Task: estimate the r²SCAN result for a potassium-on-titanium substitution in titanium nitride (Ti2N) in P42/mnm.
Answer: magnetic moment on the K atom 0 μ_B, trace of the relaxation volume tensor 12.0 Å3, d_min(K-N) 2.28 Å and d_min(K-Ti) 2.96 Å